With rev-vdW-DF2, we obtain for the reaction IrCp(CO)2* + O* → Ir(cyclo[CCHCHCHCH])(CO)2* + OH* on Ir(111) precovered with 5.0 O per nm² (1.61 nm² cell) a C-H separation at the saddle point for the dissociating bond of 1.31 Å, a TS H···O distance (bond formation) of 1.30 Å, a ν‡ (magnitude of the imaginary frequency, fixed slab) of 1258 cm-1, a Bader charge on the adsorbate in the transition state (net) of -0.58 e and an E_ZPE(TS) − E_ZPE(IS) of -0.14 eV.